crystal & symmetry & system & method & result \\
\hline
W2TiSiC4 & P3m1 & +2% biaxial strain in the (0001) plane & DFT (PBEsol) & volume 12 Å³/atom \\
BaZnO2 & Cmcm & - & hybrid DFT (HSE06) & calculated smallest direct gap 3.873 eV \\
Ca3Sn2PbSe6 & C2/m & - & DFT (r2SCAN) & density 5.284 g/cm³; mean distance to the nearest neighbour 2.987 Å; lattice constant a 13.45 Å; lattice constant b 6.009 Å; lattice constant c 8.512 Å; β of the conventional cell 108.4 ° \\
Ta3P5 & Cmcm & +1.5% biaxial strain in the (010) plane & r2SCAN+SOC & calculated band gap 0.0 eV \\